1. C6H2Br4 (P21/c): LDA E_f 0.00 eV atom⁻¹
2. hexagonal Pd7AuIn4 (P-6m2, #187): SCAN E_f -0.48 eV atom⁻¹
3. CdI2, free-standing 2D crystal: r2SCAN ionisation energy 6.69 eV
4. cubic AgCdF3 (Pm-3m, #221): HSE06 calculated band gap 2.79 eV